Calculated properties

Q: What does DFT-PBEsol give for the (11-20) surface of ScAlN2 (space group P3m1) (6.6 Å film)?
A: The calculated band gap is 2.47 eV.

Q: What does DFT (LDA) give for Ta₂NbSi₃C₆ (space group P3m1, #156)?
A: The density of states within about 0.4 eV of the Fermi level is 0.225 states/eV per atom.

Task: estimate the DFT-r2SCAN result for a neutral missing sulfur atom (site 4 of 4) in Pt₂S₂SeTe (space group P3m1, #156) (36 atoms/cell).
Answer: density of states within about 0.4 eV of the Fermi level 0.209 states/eV per atom

Task: estimate the DFT-HSE06 result for the (001) surface of Sr2NbN3 (space group C2/c) (12.5 Å film).
Answer: surface energy 0.89 J/m2

Task: estimate the PET-OMAD-S (machine-learned potential) result for an aluminum atom occupying a mercury lattice site (site 4 of 4) in Hg₄Zn₃Te₇ (space group Cm, #8) (substituted fraction x = 1/12).
Answer: substitution energy -0.55 eV

Task: estimate the r2SCAN+D4 result for Br substituting for Se (site 2 of 2) in Zn4SSe3 (space group I-42m) (1 in 12).
Answer: calculated widest gap near the Fermi level 1.948 eV and calculated gap between filled and empty levels 0.000 eV

Q: What does PBEsol+DMFT give for FePd₅ (space group Cmmm, #65)?
A: The largest lasting moment of a d shell in the paramagnet is 3.042 μB and the largest instantaneous moment of a d shell is 3.144 μB.

Task: estimate the DFT-PBEsol result for Cu₃SbTe₃Se (space group Cm, #8).
Answer: mean distance from Se to its 4 nearest neighbours 2.449 Å and mean distance from Te to its 4 nearest neighbours 2.612 Å

Task: estimate the r2SCAN-L result for NbW3Ni4Ge4 (space group Pm) (remark: doubtful: it includes the strain energy of another functional's geometry).
Answer: energy of mixing from NbNiGe and WNiGe in the Pnma structure -8.948 meV/atom

Task: estimate the DFT-HSE06 result for PdBiTe(001) surface (space group P2₁3, #198) (6.6 Å thin film).
Answer: calculated band gap 0.65 eV
Experiment gives bulk PdBiTe (cobaltite type, P213) a band gap of 0 eV (a metal, no gap).

Task: estimate the DFT-r2SCAN result for the (100) surface of MgZn2S3 (space group Cmc21) (17.4 Å film).
Answer: calculated band gap 3.41 eV

Task: estimate the DFT-PBEsol result for IrO₂(100) surface (space group P4₂/mnm, #136) (9.0 Å thin film).
Answer: work function 6.36 eV

Q: What does PBEsol+DMFT give for Sr₃Co₂O₄Cl₂ (space group I4/mmm, #139)?
A: The largest lasting moment of a d shell in the paramagnet is 2.837 μB and the largest instantaneous moment of a d shell is 2.878 μB.

Task: estimate the DFT-r2SCAN result for the (11-20) surface of BaLa2Pt (space group R-3m) (6.3 Å film).
Answer: mean distance to the nearest neighbour 3.207 Å, distance between the film's outermost nuclei 4.717 Å and shortest distance between two atoms 2.797 Å

Q: What does AM05 give for SrCaCo4B4 (space group F222) (remark: doubtful: it includes the strain energy of another functional's geometry)?
A: The formation energy is -0.32 eV/atom.

Q: What does DFT-PBEsol give for SrBeAsH(112̄0) surface (space group P3m1, #156) (7.9 Å thin film)?
A: The electron affinity is 3.04 eV.